DFT results

ωB97M-V//ωB97X-D3(BJ) predicts that the gas-phase dissociation TaCl3(OtBu)⁺ → TaCl3 + OtBu⁺ (rearranged) (remark: not checked against measurements; a ground state's spin is unsure; spin-contaminated) has a dissociation energy at 0 K of 4.18 eV.
PBEsol (partly with r2SCAN force constants) + T-matrix and Boltzmann transport gives aluminum-site manganese (Mn$_{\mathrm{Al}}$) in corundum (Al$_{2}$O$_{3}$) (charge state -1, 5 unpaired electrons, free-carrier scattering neglected, directionally averaged) (remark: the same calculation in r2SCAN missed its lab check on dopants that give free carriers; the defect's scattering is probably a little low; leaves out scattering by the defect's spin or reorientation) a threshold defect concentration (lowering the lattice thermal conductivity at 300 K by 10%) of 4.2e+19 cm⁻³ and a threshold defect concentration (lowering the lattice thermal conductivity at 300 K by 50%) of 8.7e+20 cm⁻³.
PBEsol on HSE06 geometries gives oxygen-site carbon (C$_{\mathrm{O}}$) in rutile SnO$_{2}$ [P4$_{2}$/mnm] (charge -1, spin 1/2, about C2v symmetry, nucleus: O with 3 Sn at 2.04 to 2.11 Å, 3.0 Å from the atom with the most spin, mean of 4 alike) an isotropic ¹⁷O hyperfine coupling a of -1.19 MHz, an axial ¹⁷O hyperfine coupling b (A∥ = a + 2b) of -1.84 MHz, a quadrupole coupling eQVzz/h of ¹⁷O of 6.33 MHz and a net spin on the atom (in its Voronoi cell) of 0.009 electrons.
r2SCAN on r2SCAN+rVV10 geometries predicts that a surface W atom (bonded to 10 W, and to O, C and W of the adsorbate; 0.2 Å above the adsorbate-free surface's top heavy atom) beside the adsorbed product of the step W(CO)6 → W(CO)5* + CO* on bare W(110) (coverage 0.88 per nm²) (remark: the product may have lower forms) has a Bader charge of W (ground state) of 0.29 e and a Bader charge of W (with the core hole, counting its charge) of -0.27 e.
transition-state theory on optB88-vdW//r2SCAN+rVV10 gives tricarbonyl(trimethylenemethane)ruthenium adsorbed on a full inhibitor layer of acetic acid (bound by AcOH + OH* → C2H3O2* + H2O; 4.5 per nm²), less one molecule per cell, on hydroxylated monoclinic ZrO$_{2}$ ($\bar{1}$11) surface with a bridging OH density of 4.5 nm⁻² (1.33 nm² of surface per supercell) (remark: not checked against measurements; with estimated vibrations) a Arrhenius activation energy of molecular desorption (250 °C) of 0.93 eV, a log10 of the rate constant of molecular desorption in s⁻¹ (150 °C) of 6.5, a log10 of the rate constant of molecular desorption in s⁻¹ (250 °C) of 8.6 and a log10 of the rate constant of molecular desorption in s⁻¹ (350 °C) of 10.0.
harmonic transition-state theory on RPBE//rev-vdW-DF2 gives the reaction Rh(CH2CHCHCH)(Cp)* → Rh(Cp)* + CH2CHCHCH* on Rh(111) a log10 of the forward rate constant in s⁻¹ (200 °C) of 11.5, a log10 of the forward rate constant in s⁻¹ (300 °C) of 11.7, a log10 of the forward rate constant in s⁻¹ (400 °C) of 11.9 and a log10 of the backward rate constant in s⁻¹ (300 °C, per site at unit coverages) of 9.8.
r²SCAN predicts that wurtzite-type Al$_{0.67}$Sc$_{0.33}$N substituted with magnesium on 18.8% of the cation sites and compensating nitrogen vacancies on 6.25% of the nitrogen sites (σ = 0, monodomain, single SQS configuration, Al$_{23}$Sc$_{16}$Mg$_{9}$N$_{45}$) (remark: the same calculation in r2SCAN+rVV10 missed its lab check) has a piezoelectric constant d33 of 52.8 pm/V, a piezoelectric constant d31 of -16.7 pm/V, a piezoelectric constant d15 of -2.1 pm/V and a piezoelectric constant d33,f of a clamped film (along c) of 23.06 pm/V.
r2SCAN+rVV10 predicts that the reaction Si-Si + H2 → Si-H + H-Si of one molecule with one Si-Si bond in a-SiC:H with 42 at.% H (modeled as Si$_{40}$C$_{44}$H$_{60}$) (at one 2.4 Å bond picked as typical, with the attacked Si bonded to 3 C and 1 Si, and the leaving Si to 1 H, 1 C and 2 Si at angles of 106°, 107° and 115° to the bond, at the transition state) (remark: the glass is a bond-switching model; other bonds change too; the highest of 2 saddles; a higher saddle may lie on the way) has a Bader charge of the attacked Si of 2.54 e, a Bader charge of the leaving Si of 1.58 e, a Bader charge of the molecule's attacking H of -0.59 e and a Bader charge of the transferred H of -0.54 e.
LAK gives interstitial O in a stack of monoclinic HfO2(001) between TaC(001) electrodes (3.9 Å inside the electrode from interface 2, 7.5×10¹³ per cm²) (remark: one site in one model; only its sign was checked against measurements) a shift of the electron barrier (positive if the effective work function rises) of -0.01 eV.
r2SCAN ΔSCF predicts that a Ga atom (with a share of the trapped electrons; neighbours O at 1.99, 2.02, 2.13 and 2.26 Å; nearest metal Ga at 2.45 Å; 1.45 Å from the defect) at an O vacancy (charge 0; the missing O was bonded to 3 Ga; nearest metals Ga at 1.4 Å, Ga at 1.5 Å, Ga at 2.3 Å, Ga at 3.2 Å and Ga at 3.6 Å) in amorphous Ga$_{2}$O$_{3}$ (remark: not checked against measurements; a learned potential made the glass) has a core-level Ga 2p binding-energy shift (relative to its element's mean in the defect-free film) of -0.59 eV.
PBEsol ΔSCF on r2SCAN+rVV10 geometries gives a C atom (in C8H24N4Ta; bonded to 3 H and N, and to Ti of the surface) of reacted Ta(NMe2)5 (split into C8H24N4Ta (on Si and Ti) and C2H6N (on Ti)) on clean C54 TiSi$_{2}$(001) surface (adsorbate coverage of 0.64 per nm²) (remark: not checked against measurements; the thin slab distorts; the surface is metastable, as it has a lower form; other products may be lower) a core-level C 1s binding-energy shift (relative to C bonded to 3 H and N in gaseous Ta(NMe2)5, after adding the adsorbate-free surface's work function) of -0.84 eV.
RPBE + harmonic transition-state theory on rescaled r2SCAN geometries and vibrations predicts that migration of the hydrogen interstitial in AlRh [Pm$\bar{3}$m] (tunneling neglected, 1 bar H$_{2}$, assuming a dilute solution and no compound formation) (remark: not checked against measurements) has a log10 of the permeability in atoms/(m s) (100 °C) of -4.6, a log10 of the permeability in atoms/(m s) (400 °C) of 6.2 and a log10 of the permeability in atoms/(m s) (800 °C) of 11.2.
HSE06 (relaxed in HSE06) gives interstitial O in amorphous In-Zn oxide (In:Zn = 1:5) (at a site where it rests at charge 0 as a peroxide ion, with O bonded to Zn at 1.96 Å, Zn at 2.01 Å, Zn at 2.17 Å, and O bonded to Zn at 2.05 Å, In at 2.20 Å) (remark: a learned potential made the glass; not checked against measurements, and a related check on crystals missed; one site in one model; a lower form of another sort isn't counted) an effective correlation energy U of -0.84 eV.
CCSD(T)//ωB97X-D3(BJ) gives F-atom loss on electron ionization of gaseous GeH$_{3}$F (products: GeH$_{3}$⁺ + F + 2 e⁻) (remark: not checked against measurements) a thermochemical threshold energy at 0 K of 13.35 eV.
HSE06 (partly with r2SCAN force constants) + T-matrix and Boltzmann transport gives Zn on Si's site in 3C-SiC [F-43m] (neutral, 2 unpaired electrons, 1e20 defects/cm³) (remark: the same calculation in r2SCAN missed its lab check; leaves out scattering by the defect's spin or reorientation; may not be converged in the phonon mesh; rough, as its spin state depends on the k-points) a reduction of the lattice thermal conductivity at 300 K of 64 % and an added thermal resistivity at 300 K of 3.3 m K/kW.
rev-vdW-DF2 predicts that the band of the antisymmetric C-H stretch of CH3 bonded to N (mixed with the symmetric C-H stretch of CH3 bonded to C; 7 modes per cell) at the reacting site after the step O-H* + Hf(NEtMe)4 → O-Hf(NEtMe)3* + HNEtMe on a-SiO$_{2}$ surface at a coverage of 4.1 OH/nm² (computational cell 1.5 nm² in area) (remark: not checked against measurements; one small patch, and a learned potential made the glass; the product may have lower forms) has an infrared intensity (per cell, field normal to the surface) of 20 km/mol.